DFT results

- LaNi in Cmcm, (010) surface plane: r2SCAN E_ads(H) from r2SCAN -0.78 eV, E_ads(S) from r2SCAN -3.57 eV, difference in adsorption energies (H minus S) at the r²SCAN level 2.79 eV
- YFe in R-3m, (0001) surface plane: r2SCAN E_ads(H) from r2SCAN -0.847 eV, ΔE_ads(CO) at the r²SCAN level -2.18 eV, r2SCAN adsorption energy of H relative to that of CO 1.33 eV
- rock salt yttrium monotelluride in Fm-3m, (100) surface plane, slab: large: r2SCAN E_ads(H) from r2SCAN -0.02 eV
- Ta5W2 in R-3m: r2SCAN E_ads(H) from r2SCAN -1.112 eV
- Pd13S2 in P-1, (001) surface plane: r2SCAN E_ads(H) from r2SCAN -0.55 eV, ΔE_ads(CO) at the r²SCAN level -1.943 eV, r2SCAN adsorption energy of H relative to that of CO 1.40 eV
- Hf2Zr2O in C2/m, (100) surface plane, slab: large: r2SCAN E_ads(H) from r2SCAN -1.18 eV, E_ads(S) from r2SCAN -3.49 eV, difference in adsorption energies (H minus S) at the r²SCAN level 2.31 eV
- Zr2PS2 in R-3m, (0001) surface plane: r2SCAN E_ads(H) from r2SCAN 0.65 eV
- Ni6CuAl in P4/mmm, (112) surface plane: r2SCAN E_ads(H) from r2SCAN -0.76 eV